{"compound": "the reactant complex of the gas-phase protolysis AlH(CH3)(NH2) + NH3 → AlH(NH2)2 + CH4", "system": "singlet", "method": "PBE0-D3(BJ)//ωB97X-D3(BJ)", "remark": "not checked against measurements", "enthalpy relative to the separated reactants at 298 K [kJ mol⁻¹]": -88.7}
{"compound": "the reactant complex of the gas-phase abstraction Al(CH3CH(CH3)O)(CH3)2 + CF3 → Al(CH3CH(CH2)O)(CH3)2 + CHF3", "system": "doublet", "method": "PW6B95-D3(BJ)//ωB97X-D3(BJ)", "remark": "not checked against measurements", "enthalpy relative to the separated reactants at 298 K [kJ mol⁻¹]": -15.3}
{"compound": "reactant complex of the gas-phase abstraction Ru(C2H5)Cp(CO)2 + F → Ru(C2H4)Cp(CO)2 + HF", "system": "doublet spin state", "method": "ωB97M-V//ωB97X-D3(BJ)", "remark": "not checked against measurements", "enthalpy relative to the separated reactants at 298 K [kJ mol⁻¹]": -158.7}
{"compound": "prereaction complex for the ligand exchange Rh(CH2CHCH2)(CO)2(g) + Ga(CH3)3(g) → Rh(CH3)(CO)2(g) + Ga(CH2CHCH2)(CH3)2(g)", "system": "in the singlet electronic state", "method": "PBE0-D3(BJ)//ωB97X-D3(BJ)", "remark": "not checked against measurements", "enthalpy relative to the separated reactants at 298 K [kJ mol⁻¹]": -43.6}
{"compound": "In(CH3O)Cl2···CH3OH precursor complex on the gas-phase protolysis pathway to In(CH3O)2Cl + HCl", "system": "in the singlet electronic state", "method": "r2SCAN-D4//ωB97X-D3(BJ)", "remark": "not checked against measurements", "enthalpy relative to the separated reactants at 298 K [kJ mol⁻¹]": -84.2}
{"compound": "reactant complex (RC) for the insertion reaction RhH(CO)4 + SiHCl → Rh(SiH2Cl)(CO)4 in the gas phase", "system": "in the singlet electronic state", "method": "ωB97M-V//ωB97X-D3(BJ)", "remark": "not checked against measurements", "enthalpy relative to the separated reactants at 298 K [kJ mol⁻¹]": -35.8}
{"compound": "reactant complex (RC) for the insertion reaction SiHCl3 + GeH2 → GeH3SiCl3 in the gas phase", "system": "in the singlet electronic state", "method": "PBE0-D3(BJ)//ωB97X-D3(BJ)", "remark": "not checked against measurements", "enthalpy relative to the separated reactants at 298 K [kJ mol⁻¹]": -33.4}
{"compound": "In(CH3)Cl2···HCl precursor complex on the gas-phase protolysis pathway to InCl3 + CH4", "system": "in the singlet electronic state", "method": "PBE0-D3(BJ)//ωB97X-D3(BJ)", "remark": "not checked against measurements", "enthalpy relative to the separated reactants at 298 K [kJ mol⁻¹]": -28.5}
{"compound": "complex between the products ZrF2I2 and HF of the gas-phase ZrF3I + HI protolysis", "system": "in the singlet electronic state", "method": "PW6B95-D3(BJ)//ωB97X-D3(BJ)", "remark": "not checked against measurements", "enthalpy relative to the separated reactants at 298 K [kJ mol⁻¹]": 3.9}
{"compound": "reactant complex of the gas-phase oxidative addition Ru(CH3)Cp(CO) + CH3CH2I → Ru(C2H5)(CH3)CpI(CO)", "system": "in the singlet electronic state", "method": "r2SCAN-D4//ωB97X-D3(BJ)", "remark": "not checked against measurements", "enthalpy relative to the separated reactants at 298 K [kJ mol⁻¹]": -91.5}
{"compound": "prereaction complex for the ligand exchange Ta(CH3O)5(g) + Zn(C2H5)2(g) → Ta(C2H5)(CH3O)4(g) + Zn(C2H5)(CH3O)(g)", "system": "in the singlet electronic state", "method": "PBE0-D3(BJ)//ωB97X-D3(BJ)", "remark": "not checked against measurements", "enthalpy relative to the separated reactants at 298 K [kJ mol⁻¹]": -43.9}
{"compound": "reactant complex of the gas-phase protolysis Co(tmeda)Cl2 + (CH3)2NNH2 → Co(CH3N(CH3)NH)(tmeda)Cl + HCl", "system": "quartet; tmeda: tetramethylethylenediamine", "method": "ωB97M-V//ωB97X-D3(BJ)", "remark": "not checked against measurements", "enthalpy relative to the separated reactants at 298 K [kJ mol⁻¹]": -72.0}
{"compound": "product complex of the gas-phase reaction MoH2Cp2 + Si(OH)3(Si(OH)3) → MoH(Si(OH)3)Cp2 + SiH(OH)3", "system": "singlet; second reactant: a molecular model of an oxygen vacancy, which is an Si-Si bond; surface modeled: silica", "method": "r2SCAN-D4//ωB97X-D3(BJ)", "remark": "not checked against measurements", "enthalpy relative to the separated reactants at 298 K [kJ mol⁻¹]": -101.2}
{"compound": "reactant complex of the gas-phase oxidative addition Ru(C2H5)Cp(CO) + PH3 → RuH(C2H5)(PH2)Cp(CO)", "system": "in the singlet electronic state", "method": "PBE0-D3(BJ)//ωB97X-D3(BJ)", "remark": "not checked against measurements", "enthalpy relative to the separated reactants at 298 K [kJ mol⁻¹]": -116.3}
{"compound": "reactant complex of the gas-phase abstraction Rh(Me-amd)(CO)2 + NH2 → Rh(CH3NC(CH2)NCH3)(CO)2 + NH3", "system": "doublet; Me-amd: N,N'-dimethylacetamidinate", "method": "r2SCAN-D4//ωB97X-D3(BJ)", "remark": "not checked against measurements", "enthalpy relative to the separated reactants at 298 K [kJ mol⁻¹]": -18.0}
{"compound": "the reactant complex of the gas-phase oxidative addition Ni(CO)3 + H2S → NiH(SH)(CO)3", "system": "singlet", "method": "PBE0-D3(BJ)//ωB97X-D3(BJ)", "remark": "not checked against measurements", "enthalpy relative to the separated reactants at 298 K [kJ mol⁻¹]": -48.6}